Compound  Case  Functional  Remark  Result
Sn–O bond cleavage in SnF3-OSn(OH)3 (a cluster model of SnO2) by HF2⁻ in aqueous solution  alternative path (not the lowest found) with the incoming ligand adding to the metal first, 3 extra explicit waters, 1 M etchant  ωB97M-V/C-PCM//B3LYP-D4  this method missed its lab check; the metal has fewer neighbors than in many solids, so may react far more easily than its film; the metal may hold too few waters; ωB97M-V's barriers on metals are below measured ones; forms with a further bridge, which can be much lower, were left out  Gibbs energy barrier at 25 °C (largest rise from the reactants or any minimum reached first) 80.1 kJ/mol
hydrolysis of the Si–N bond in the SiCN cluster model SiF3-NHCH3 by H2O in aqueous solution  microsolvated by 3 additional waters, in pure water, associative channel  LC-ωPBE-D3(BJ)/SMD//B3LYP-D4  this method missed its lab check; ωB97M-V's Si-N barriers are far below those from measured etch rates  Gibbs energy barrier at 25 °C (largest rise from the reactants or any minimum reached first) 54.3 kJ/mol; log10 of the Eyring rate per bond in s⁻¹ (25 °C, in pure water) 3.3
B–O scission by aqueous F⁻ in borosilicate glass modeled as the B(OH)2–OSi(OH)3 cluster  no extra explicit waters, [etchant] = 1 mol/L, by an associative mechanism  LC-ωPBE-D3(BJ)/SMD//B3LYP-D4  this method missed its lab check; with so few waters the barrier may be far off  Gibbs energy barrier at 25 °C (largest rise from the reactants or any minimum reached first) 90.6 kJ/mol; log10 of the Eyring rate per bond in s⁻¹ (25 °C, 1 mol/L of etchant) -3.1
the aqueous cleavage of the Si-Si bond of Si(OH)2-Si on an edge of a ten-atom cage cut from silicon and capped with H, as on a (100) face (a cluster model of silicon) by HF2⁻ with NH4⁺  3 further explicit waters, etchant at 1 mol/L, its parts already together, associative path  r2SCAN-D4/SMD//B3LYP-D4  this method missed its lab check  Gibbs energy barrier at 25 °C (largest rise from the reactants or any minimum reached first) 48.4 kJ/mol; log10 of the Eyring rate per bond in s⁻¹ (25 °C, 1 mol/L of preassociated etchant) 4.3
aqueous cleavage of the Si-H bond in SiH2(NH2)-H (cluster model of H-rich nitride or polysilazane) by OH⁻  3 additional explicit waters, etchant concentration 1 mol/L, associative mechanism, alternative to the lowest-energy path located  ωB97M-V/SMD//B3LYP-D4  this method missed its lab check  Gibbs energy barrier at 25 °C (largest rise from the reactants or any minimum reached first) 63.5 kJ/mol
aqueous cleavage of the B-O bond of BF2-OSi(OH)3 (a cluster model of borosilicate glass) by HF with H3PO4  with 3 extra water molecules treated explicitly, 1 mol L⁻¹ preassembled etchant, via an associative pathway  ωB97M-V/C-PCM//B3LYP-D4  this method missed its lab check; rough, as its top isn't a saddle  Gibbs energy barrier at 25 °C (largest rise from the reactants or any minimum reached first) 83.2 kJ/mol; log10 of the Eyring rate per bond in s⁻¹ (25 °C, 1 mol/L of preassociated etchant) -1.8
aqueous cleavage of the Si-O bond of Si(OH)3-OB(OH)3⁻ (a cluster model of borosilicate glass) by water (helped by NH3)  3 additional explicit waters, etchant concentration 1 mol/L, associative mechanism, alternative to the lowest-energy path located  LC-ωPBE-D3(BJ)/SMD//B3LYP-D4  this method missed its lab check  Gibbs energy barrier at 25 °C (largest rise from the reactants or any minimum reached first) 71.0 kJ/mol
aqueous oxidation of the Si-Ge bond of Si(OH)-Ge at a corner of a ten-atom cage cut from silicon and capped with H, as on a (111) face, with Si elsewhere (a cluster model of SiGe) by HO2⁻  with 3 extra water molecules treated explicitly, 1 mol L⁻¹ etchant, oxidation via a multistep mechanism  PBE0-D3(BJ)/SMD//B3LYP-D4  this method missed its lab check; ωB97M-V's barriers for Ge and SiGe are far above those from measured etch rates  Gibbs energy barrier at 25 °C (largest rise from the reactants or any minimum reached first) 49.9 kJ/mol; log10 of the Eyring rate per bond in s⁻¹ (25 °C, 1 mol/L of etchant) 4.0
B–N bond cleavage in B(NH2)2–NHB(NH2)2 (cluster model of BN) by aqueous H3PO4  associative attack at 1 molar etchant, with 3 more water molecules included explicitly  r2SCAN-D4/SMD//B3LYP-D4  this method missed its lab check; probably overstates the barrier, as another protonated group would leave first  Gibbs energy barrier at 25 °C (largest rise from the reactants or any minimum reached first) 48.4 kJ/mol; log10 of the Eyring rate per bond in s⁻¹ (25 °C, 1 mol/L of etchant) 4.3
H3PO4-induced splitting of Si(OH)3-OSiH3 (SiO2 model cluster) at its Si–O bond under aqueous conditions  associative attack at 1 molar etchant, with 2 more water molecules included explicitly  LC-ωPBE-D3(BJ)/SMD//B3LYP-D4  this method missed its lab check  Gibbs energy barrier at 25 °C (largest rise from the reactants or any minimum reached first) 60.7 kJ/mol; log10 of the Eyring rate per bond in s⁻¹ (25 °C, 1 mol/L of etchant) 2.2
HF2⁻-mediated Si–N bond breaking with NH4⁺ participation in the SiCN model compound Si(CH3)(NH2)2-NHSiH3 in water  with 3 extra water molecules treated explicitly, 1 mol L⁻¹ preassembled etchant, via an associative pathway  ωB97M-V/C-PCM//B3LYP-D4  this method missed its lab check; probably overstates the barrier, as another protonated group would leave first; another path, with a much lower barrier, may be taken instead; ωB97M-V's Si-N barriers are far below those from measured etch rates  Gibbs energy barrier at 25 °C (largest rise from the reactants or any minimum reached first) 44.5 kJ/mol; log10 of the Eyring rate per bond in s⁻¹ (25 °C, 1 mol/L of preassociated etchant) 5.0
H3PO4-assisted hydrolysis of the Ge–Ge bond in the germanium cluster model GeH(GeH3)2-GeH3 in aqueous solution  3 further explicit H2O molecules, [etchant] 1 M, other than the lowest path found, dissociative pathway  ωB97M-V/SMD//B3LYP-D4  this method missed its lab check; rough, as a constrained structure stands in for a saddle; ωB97M-V's barriers for Ge and SiGe are far above those from measured etch rates  Gibbs energy barrier at 25 °C (largest rise from the reactants or any minimum reached first) 187.2 kJ/mol